DFT results

Within r²SCAN+rVV10, the B₃Bi₂Br₃ (112) surface (P1) is found to have an E_surf of 0.1 J/m2. Within r²SCAN, the (111) surface of CuAg5In2 (P4/mmm) is found to have an E_surf of 0.8 J/m2. B₇Ba₃KO₂₄Si₅ (P3) was studied in r²SCAN, where its hole self-trapping energy equals 0.60 eV and its STH level depth equals 2.75 eV. RaMo6O12 (P1) was studied in HSE, where its theoretical bandgap equals 0.9 eV. Co₁₆MoO₃₇Te₇ (P1) was studied in r²SCAN+U+rVV10, where its formation energy equals -1.3 eV per atom. Within r²SCAN, B₄BaC₄Gd (P4/mbm) is found to have a maximum local magnetic moment of 6.96 Bohr magnetons, a J_s of 0.00 T, a magnitude of the spin polarization at the Fermi level of 0.00 % and a lowest energy among non-FM spin configurations, referenced to FM of -10 meV per magnetic atom. Within r²SCAN+rVV10, Zn2Ga2SbAsTe2 (Pm) is found to have a magnetization M of 0.0 Bohr magnetons per atom. half-Heusler NiSbSc (elements: metals) was studied in r²SCAN, where its E_form of the lowest-energy stoichiometric antisite pair equals 6.48 eV. Within r²SCAN+rVV10, ordered Sn₀.₁Si₀.₉ (P2/c) is found to have a magnetization M of 0.0 Bohr magnetons per atom. ordered Sn₀.₂₅Ge₀.₂₅Si₀.₅ (I-42d) was studied in r²SCAN, where its average volume per atom equals 24 Å3/atom. Within r²SCAN, the Br₆MgPd (0001) surface (P-31c) is found to have an E_surf of 0.0 J/m2. Ag₂BaSe₄Si (I-42m) was studied in HSE, where its theoretical bandgap equals 1.2 eV. In the lab, it shows a band gap of 1.83 eV (tetragonal). Within G₀W₀@r²SCAN (with r²SCAN's spin-orbit coupling added), Ga₂LiSbSe₂ (P6₃mc) is found to have a theoretical direct bandgap E_g,dir (G0W0 with SOC) of 2.16 eV and a lowest direct bandgap relative to the fundamental bandgap (one-shot GW with spin-orbit interaction) of 0.00 eV. Within r²SCAN, Au₄Mg₇Pt₂₃ (Cmmm) is found to have a density ρ of 17.19 g/cm³, an energy above the lowest-energy combination of other phases of 20 meV/atom, an E_coh of 5.10 eV per atom and a N(E_F) of 0.68 per eV per atom. N₅Ta₄ (I4/m) (compare: mixture) was studied in PBEsol against the same mixture relaxed again, where its energy above the competing phase assemblage at the GGA-PBEsol level equals -4 meV/atom. AlAs2O6 (P63) was studied in r²SCAN, where its B_0 equals 57 GPa. the CuO (001) surface (P-1) was studied in r²SCAN+U+rVV10 (remark: may be polar), where its E_surf equals 0.9 J/m2. OTi₃ (Cmmm) was studied in r²SCAN, where its B_0 equals 157 GPa. Within r²SCAN+rVV10, TlCrS2 (R-3m) is found to have a density ρ of 6.53 g/cm³, an energy above the lowest-energy combination of other phases of 9 meV/atom and an E_coh of 3.91 eV per atom. the Co₃MnScTa (21-31) surface (R3m) was studied in r²SCAN, where its E_surf equals 2.4 J/m2. Within r²SCAN+rVV10, BC₃Cu₄N₂ (P3m1) is found to have an average volume per atom of 9 Å3/atom. Within r²SCAN, Al₂GaSb₃ (I-4m2) is found to have a shear elastic modulus of 33 GPa and a Young's modulus of 83 GPa. Within r²SCAN, Zn9Al4Sb4Se9 (I-4) is found to have a density ρ of 4.89 g/cm³, an energy above the lowest-energy combination of other phases of 34 meV/atom and an E_coh of 2.97 eV per atom. the BeMgSe₂ (210) surface (Pna2₁) was studied in r²SCAN+rVV10, where its E_surf equals 0.6 J/m2.